| compound | symmetry | system | method | remark | result |
|---|---|---|---|---|---|
| GaN | P6_3mc, no. 186 | substitutional Cu on the Ga site at a mixed-type threading dislocation with b = a + c, 1/3⟨11-23⟩(1-100) slip system, dislocation line along [0001], lowest-energy core configuration found, 1 defect per 10.4 Å of dislocation length | HSE06 on r2SCAN geometries | the same calculation in r2SCAN missed its lab check in Si; may not be converged with the cell's size | defect–dislocation binding energy for q = -1, positive for attraction 1.96 eV; defect–dislocation binding energy for q = 0, positive for attraction 2.35 eV; defect–dislocation binding energy for q = -2, positive for attraction 2.16 eV |
| GaAs | F-43m, no. 216 | bismuth on the arsenic site at the undissociated screw dislocation, Burgers vector 1/2⟨110⟩, line along ⟨110⟩, core structure: glide set, reconstructed with a double period, one defect per 16.0 Å of line | HSE06 on r2SCAN geometries | the same calculation in r2SCAN missed its lab check in Si | defect–dislocation binding energy for q = 0, positive for attraction 0.51 eV |
| InP | F-43m, no. 216 | P-core undissociated 60° dislocation with Cu on the In site,, Burgers vector 1/2⟨110⟩, line along ⟨110⟩, glide plane (111), core structure: glide set, with a 5/7 ring and a single period, one defect per 16.7 Å of line | HSE06 on r2SCAN geometries | the same calculation in r2SCAN missed its lab check in Si; the core shifts or is rebuilt, so it depends on the defects' spacing; includes the potential of a charged line, which depends on the cell | dislocation binding energy (positive = attractive), EF at 63% of the gap above the VBM, charge +2 at the core and -2 in the bulk 1.64 eV |
| SiC | F-43m, no. 216 | aluminum on the silicon site at the undissociated screw dislocation, Burgers vector 1/2⟨110⟩, line along ⟨110⟩, core structure: glide set, reconstructed with a double period, one defect per 12.3 Å of line | HSE06 on r2SCAN geometries | the same calculation in r2SCAN missed its lab check in Si | defect–dislocation binding energy for q = -1, positive for attraction 0.56 eV |
| Si | Fd-3m, no. 227 | selenium impurity on a silicon site at a pure-edge Lomer dislocation, Burgers vector 1/2⟨110⟩, line along ⟨110⟩, glide plane (001), core structure: 5/7 ring, one defect per 15.4 Å of line | HSE06 on r2SCAN geometries | the same calculation in r2SCAN missed its lab check; may be much too strong, as the cell's other dislocations add to the shear; the crystal between the cell's cores is strongly sheared | defect–dislocation binding energy for q = +1, positive for attraction 0.90 eV; defect–dislocation binding energy for q = +2, positive for attraction 0.64 eV; defect–dislocation binding energy for q = 0, positive for attraction 1.17 eV |
| Mo | Im-3m, no. 229 | Ni substituting for Mo at a ⟨100⟩ edge dislocation, ⟨100⟩(011) slip system, dislocation line along ⟨011⟩, one defect every 8.9 Å along the dislocation | r2SCAN on PBEsol geometries | this method missed its lab check in other metals | dislocation binding energy Eb (Eb > 0 means attraction) 2.11 eV |
| C | Fd-3m | interstitial C at the Lomer edge dislocation, Burgers vector 1/2⟨110⟩, line along ⟨110⟩, glide plane (001), core structure: 5/7 ring, one defect per 10.1 Å of line | HSE06 on r2SCAN geometries | the same calculation in r2SCAN missed its lab check in Si; the crystal between the cell's cores is strongly sheared | defect–dislocation binding energy at EF = EV + 0.03 eV, positive for attraction 5.71 eV; defect–dislocation binding energy at EF = EV + 4.49 eV, positive for attraction 8.03 eV |
| Nb | Im-3m, no. 229 | silicon replacing niobium at the 71-degree mixed (1/2)⟨111⟩ dislocation, slip vector 1/2⟨111⟩ on (110), line sense along ⟨111⟩, one defect per 8.5 Å of dislocation length | r2SCAN on PBEsol geometries | this method missed its lab check in other metals | dislocation binding energy Eb (Eb > 0 means attraction) 0.81 eV |
| Ag | Fm-3m, no. 225 | 1/2⟨110⟩ edge dislocation with an Cl interstitial, slip vector 1/2⟨110⟩ on (111), line sense along ⟨112⟩, one defect per 9.9 Å of dislocation length | RPBE on PBEsol geometries | the same calculation in r2SCAN missed its lab check | dislocation binding energy Eb (Eb > 0 means attraction) 1.34 eV |